DFT results

| Crystal | Space group | Method | Result |
|---|---|---|---|
| CaY2Ag3 | P-3m1 | r²SCAN | n(Y 4d) per atom summed over filled states 2.2; occupied Y 4d band centre relative to E<sub>F</sub> -1.75 eV; n(Ag 4d) per atom summed over filled states 9.8; occupied Ag 4d band centre relative to E<sub>F</sub> -5.13 eV |
| TiZn<sub>2</sub>Al | P4/mmm | r²SCAN | bulk modulus 116 GPa |